DFT results

Formula  Space group  Theory  Remark  Result
Pd5SnTe (palladium tin telluride)  P4/mmm  DFT-r2SCAN  -  mean Bader atomic volume of palladium 17.4 Å3; mean Bader atomic volume of tin 16.0 Å3; mean Bader atomic volume of tellurium 20.9 Å3
RbTlY2S4 (rubidium thallium yttrium sulfide)  P-6m2  r2SCAN+rVV10 shifted to the HSE06 gap  -  ordinary-ray index of refraction at a wavelength of 589 nm 2.47; RI at 589 nm (along c) 2.48
intermetallic CaNi4Ga6  P-6m2  DFT-r2SCAN  -  plasma frequency ωp 5.01 eV; √⟨v_F²⟩ 6.45 ×10⁵ m/s; ρλ 13.8 ×10⁻¹⁶ Ω m²; smallest intraband plasma frequency 3.59 eV; max. plasma freq. 7.03 eV; product of resistivity and electron mean free path along the most favourable axis 7.46 ×10⁻¹⁶ Ω m²
RuBiSb (ruthenium bismuth antimonide)  P2_1/c  DFT-r2SCAN  -  pressure coefficient of the band gap dE_g/dP 0.9 meV/GPa; theoretical band-gap deformation potential dE_g/d ln V -0.10 eV; theoretical direct-gap volume deformation potential aV -0.48 eV; K 111 GPa
C5H11F4N2P  P-1  r2SCAN+rVV10  -  shortest C–H bond length 1.08 angstrom; shortest C–N bond length 1.33 angstrom; shortest H–P bond length 1.39 angstrom; shortest P–F bond length 1.64 angstrom
TiC2N6H12F6  C2/m  r2SCAN+rVV10  -  H 1s electron count per atom (filled states) 0.5; occupied H 1s band center relative to the valence band maximum -7.36 eV; F 2p electron count per atom (filled states) 5.6; occupied F 2p band center relative to the valence band maximum -3.59 eV
Sr2SnSb2 (strontium tin antimonide)  P4/mbm  r2SCAN+rVV10  -  average Bader charge of Sr 1.37 e; average Bader charge of Sn -0.44 e; average Bader charge of Sb -1.15 e
Hf6Co2N (hafnium cobalt nitride)  P2_1/c  DFT-r2SCAN  -  average volume per atom 17 Å³ per atom
Hf4Pd15Al  P4/mmm  DFT-r2SCAN  -  imaginary dielectric function ε2 (interband only) at 0.5 eV 23; imaginary dielectric function ε2 (interband only) at 0.75 eV 12; imaginary dielectric function ε2 (interband only) at 1 eV 11; imaginary dielectric function ε2 (interband only) at 1.25 eV 13; imaginary dielectric function ε2 (interband only) at 1.5 eV 20; imaginary dielectric function ε2 (interband only) at 2 eV 34
intermetallic Ba8Mg2In  C2/m  DFT-r2SCAN  -  saturation magnetization 0.058 T; DOS spin polarization at EF 32 %
SrInTaO5 (strontium indium tantalum oxide)  C2/c  r2SCAN shifted to the HSE06 gap  -  refractive index (589 nm, nearly ⊥ bc plane) 1.97; refractive index at 589 nm for light polarized along b 1.97; refractive index at 589 nm at 6° to the c axis 1.99
Cs5IF4  C2/m  DFT-HSE06  -  theoretical bandgap energy 4.5 eV
intermetallic Ta5Nb4W  P4/mmm  DFT-r2SCAN  metallic, and in good metals electrons carry most of the heat  Pugh's ratio B/G 3.85; vl 4.43 km/s; shear wave velocity 1.95 km/s; average sound speed v_avg 2.20 km/s; characteristic Debye temperature Θ 251 K; amorphous limit of the lattice thermal conductivity 0.68 W/(m·K)
C12H12Cl4N2O2Pu  P-1  DFT-HSE06  -  theoretical bandgap energy 2.6 eV
InNaP2O7  C2  DFT-HSE06  -  theoretical bandgap energy 5.9 eV
intermetallic LaCoRu  Imma  DFT-r2SCAN  metallic, and in good metals electrons carry most of the heat  Pugh's ratio B/G 3.05; vl 3.96 km/s; shear wave velocity 1.89 km/s; average sound speed v_avg 2.13 km/s; characteristic Debye temperature Θ 241 K; amorphous limit of the lattice thermal conductivity 0.62 W/(m·K)
MgZnV2O6 (magnesium zinc vanadium oxide)  Cm  r2SCAN+U  -  average volume per atom 13 Å³ per atom
C15H15NO3  P21  r2SCAN+rVV10  -  average volume per atom 9 Å³ per atom
intermetallic HfCo2Zn  Fm-3m  DFT-r2SCAN  -  Neel temperature 433 K; T_ord (mean field) 543 K; paramagnetic Curie temperature θp -495 K; total magnon bandwidth W_mag 612 meV; max. magnon speed 190 km/s
Cs2NpBr5Cl  I4mm  r2SCAN+U  -  mean Bader atomic volume of cesium 40.7 Å3; mean Bader atomic volume of neptunium 19.1 Å3; mean Bader atomic volume of bromine 41.1 Å3; mean Bader atomic volume of chlorine 36.4 Å3
V4IrGaC2 (vanadium iridium gallium carbide)  P-6m2  DFT-r2SCAN  -  imaginary dielectric function ε2 (interband only) at 3 eV 17; imaginary dielectric function ε2 (interband only) at 5 eV 13
ZnRb2Si2O6  C222_1  DFT-r2SCAN  -  average volume per atom 15 Å³ per atom
SeBr2  Fd-3m  r2SCAN+rVV10  -  absorption cross section per particle volume (C_abs/V) for a small sphere immersed in water, 400 to 700 nm 27 μm²/μm³; absorption cross section per particle volume (C_abs/V) for a small sphere immersed in water, 700 to 1350 nm 4.6 μm²/μm³
La2Cu3Si  Fmmm  DFT-r2SCAN  -  ρλ along the worst axis 24.8 ×10⁻¹⁶ Ω m²